r²SCAN run on Sn2Hg2Ba (#12) finished: magnetic moment = 0.00 μB per atom
r²SCAN run on Th3CeO8 (#65) finished: magnetic moment = 0.00 μB per atom
r²SCAN run on Cd2Li (#71) finished: magnetic moment = 0.00 μB per atom
GGA-PBEsol run on ReCaO3 (#62) finished: magnetic moment = 0.00 μB per atom
GGA-PBE run on cubic Laves phase Ir2Ca finished: magnetic moment = 0.00 μB per atom
GGA-PBE run on InPtRh (#62) finished: magnetic moment = 0.00 μB per atom
r²SCAN run on Al6CaNa2 (#164) finished: magnetic moment = 0.00 μB per atom
r2SCAN+U run on Ni3Cd2F15 (#146) finished: magnetic moment = 0.15 μB per atom
r2SCAN+U run on Mn3Li5F12 (#1) finished: magnetic moment = 0.20 μB per atom
r2SCAN+U+rVV10 run on ZrCrF6 (#139) finished: magnetic moment = 0.00 μB per atom
r²SCAN run on TaNS (#129) finished: magnetic moment = 0.00 μB per atom
r²SCAN run on In4AgIr (#140) finished: magnetic moment = 0.00 μB per atom